First-principles data

Sr2NiPdN (space group P4/mmm); DFT-r2SCAN; R(450 nm): 51 %; R(550 nm): 50 %; R(633 nm): 47 %; R(650 nm): 47 %
K3Pb2Cl8 (space group P-1); r²SCAN+rVV10 shifted to the HSE06 gap; refractive index (589 nm, 34° from c): 1.76; refractive index at 589 nm for light polarized at 39° to b: 1.79; refractive index at 589 nm for light polarized at 53° to b: 1.85
SrCu2BS4 (space group I-42m); DFT-r2SCAN; L* (CIELAB colour): 43; CIE 1976 a* coordinate: 4; b* coordinate in CIELAB colour space: -10; chroma (C*_ab): 11
BaRh (space group R-3m); r²SCAN+rVV10; L* (CIELAB colour): 71; CIE 1976 a* coordinate: 0.00; b* coordinate in CIELAB colour space: -5; chroma (C*_ab): 5